First-principles data

compound	symmetry	functional	formation energy [eV/atom]
NbCr	Pm-3m	r2SCAN	0.18
Ba2Au5Sb3	P-4m2	PET-OMat-S (machine-learned potential)	-0.45
La3Pd3Ge	Imm2	r2SCAN	-0.89
CsRbIn2O2	Cm	PBEsol	-1.10
TiRh3In2	Cmmm	r2SCAN	-0.67
Zn8N4H3F	C222	HSE06	-0.09
AlBiS2	R-3m	PBEsol	-0.81
Ba3As2Bi	P-62m	BEEF-vdW	-1.01